- Cd₂SeS (P-4m2), 1/1 SL: r2SCAN κL (⊥ c, 300 K) 9.395 W m-1 K-1, lattice thermal conductivity parallel to c (300 K) 9.267 W m-1 K-1
- Cu2TlAlS4 (I-42m): PBEsol (remark: doubtful: two programs disagree under PBEsol) κL (⊥ c, 300 K) 6.995 W m-1 K-1
- B₂PSb (R3m): r2SCAN (remark: doubtful: two programs disagree under PBEsol) κL (⊥ c, 300 K) 159.8 W m-1 K-1
- Ag2CdSiS4 (I-42m): r2SCAN (remark: doubtful) κL (⊥ c, 300 K) 0.709 W m-1 K-1
- Mg₂SSe (R-3m): PBEsol (remark: doubtful: two programs disagree under PBEsol) κL (⊥ c, 300 K) 5.401 W m-1 K-1
- MgHgTe2 (P-4m2): PBEsol κL (⊥ c, 300 K) 1.748 W m-1 K-1, lattice thermal conductivity parallel to c (300 K) 1.279 W m-1 K-1
- ZnCN₂ (R-3m): PBEsol (remark: doubtful: two programs disagree under PBEsol) κL (⊥ c, 300 K) 4.201 W m-1 K-1, lattice thermal conductivity parallel to c (300 K) 6.648 W m-1 K-1
- In8Bi3P5 (I-4m2): r2SCAN (remark: metallic, and in good metals electrons carry most of the heat; the lattice part leaves out scattering by electrons, so may be too high) κL (⊥ c, 300 K) 5.207 W m-1 K-1, lattice thermal conductivity parallel to c (300 K) 4.793 W m-1 K-1
- AlGaN₂ (R-3m): PBEsol (remark: doubtful: two programs disagree under PBEsol) κL (⊥ c, 300 K) 18.25 W m-1 K-1
- Al₃AgAs₂Te₂ (P-4m2): PBEsol (remark: doubtful: two programs disagree under PBEsol) κL (⊥ c, 300 K) 4.545 W m-1 K-1
- MgGa2SnAs4 (I-42m): r2SCAN (remark: doubtful) κL (⊥ c, 300 K) 16.17 W m-1 K-1
- Ag2AlBSe4 (I-4): r2SCAN (remark: doubtful) κL (⊥ c, 300 K) 0.892 W m-1 K-1
- CdPb₃S₂Se₂ (R3m): PBEsol (remark: doubtful) κL (⊥ c, 300 K) 0.891 W m-1 K-1
- In₄P₃As (R3m): PBEsol (remark: doubtful) κL (⊥ c, 300 K) 28.29 W m-1 K-1
- HfS₂ (I4/m): r2SCAN (remark: doubtful) κL (⊥ c, 300 K) 2.647 W m-1 K-1
- SnB₂Se₄ (I422): PBEsol (remark: doubtful) κL (⊥ c, 300 K) 0.740 W m-1 K-1
- CuAu-type GaInP₂, 1/1 SL: PBEsol κL (⊥ c, 300 K) 56.15 W m-1 K-1, lattice thermal conductivity parallel to c (300 K) 49.08 W m-1 K-1